Al6N4AsP [Cm] by TM -> hole conductivity effective mass (directional harmonic mean) 0.999 m₀
PbF3 [Fm-3m] by DFT-HSE06 -> hole conductivity effective mass (directional harmonic mean) 0.808 m₀
HfCaSr₅O₈ [Immm, orthorhombic] by DFT-PBEsol (remark: doubtful) -> hole conductivity effective mass (directional harmonic mean) 1.220 m₀
TaGaOCl4 [C2], sheet, 2 layers by rVV10 -> hole conductivity effective mass (directional harmonic mean) 0.670 m₀
Ga4Al3InAs6Sb2 [Cm] by DFT-HSE06 -> hole conductivity effective mass (directional harmonic mean) 0.177 m₀
Al₂InPSb₂ [Imm2, orthorhombic] by DFT-PBEsol -> hole conductivity effective mass (directional harmonic mean) 0.157 m₀, shear modulus (VRH average) 30.10 GPa, Young's modulus E in the Hill approximation 76.98 GPa, polycrystalline Poisson's ratio ν (Hill average) 0.279, v_L (polycrystal) 4.698 km s⁻¹, shear sound speed (polycrystalline) 2.602 km s⁻¹
Al₅NAs₄ [Cm, monoclinic] by DFT-r2SCAN (remark: doubtful) -> hole conductivity effective mass (directional harmonic mean) 0.455 m₀
Hg₃Te₂S [C2, monoclinic] by DFT-PBEsol -> hole conductivity effective mass (directional harmonic mean) 1.145 m₀, mixing enthalpy with respect to P3221 HgTe and P3221 HgS 24.55 meV per atom
GeSSe [Pccm, orthorhombic] by r2SCAN+D3(BJ) -> hole conductivity effective mass (directional harmonic mean) 2.314 m₀
Al8N4AsP3 [Cm] by DFT-r2SCAN (remark: doubtful) -> hole conductivity effective mass (directional harmonic mean) 0.368 m₀
LiBa2AgP2 [P-6m2] by DFT-PBEsol -> hole conductivity effective mass (directional harmonic mean) 0.160 m₀, shear modulus (VRH average) 34.03 GPa, Young's modulus E in the Hill approximation 83.51 GPa, elastic stiffness coefficient c11 107.7 GPa, elastic stiffness coefficient c12 29.15 GPa
Bi3SbSe8 [P1] by MS-PBEl -> hole conductivity effective mass (directional harmonic mean) 0.636 m₀
GaCdCuS₃ [Cm, monoclinic] by DFT-PBEsol (remark: doubtful: the gap is so narrow that the bands may be inverted) -> hole conductivity effective mass (directional harmonic mean) 0.196 m₀
BaSrSn2O4 [Pmm2] by DFT (LDA) -> hole conductivity effective mass (directional harmonic mean) 1.535 m₀, mixing enthalpy with respect to Pmmn SrSnO₂ and Pmmn BaSnO₂ 15.43 meV per atom
WMo4Se10 [Cm], sheet, 1 layer by rVV10 -> hole conductivity effective mass (directional harmonic mean) 0.622 m₀
Sr₃P₂ [P3̄m1, trigonal] by DFT-PBEsol -> hole conductivity effective mass (directional harmonic mean) 0.349 m₀